1. Cs2KRbAgAuP2 (P1, triclinic): DFT (PBEsol) (remark: doubtful) average electron effective mass 0.32 mₑ
2. ZrTaTi2 (Fm-3m, cubic): DFT (PBEsol) volume per atom 17.9 Å³/atom
3. In5As2Sb3 (R3m, rhombohedral): r2SCAN meta-GGA (remark: without LO-TO splitting) highest-frequency Γ mode without LO–TO splitting 213 cm-1
4. TaV2C2 (R-3m, rhombohedral): r2SCAN+SOC density of states within about 0.2 eV of the Fermi energy 0.501 states/eV per atom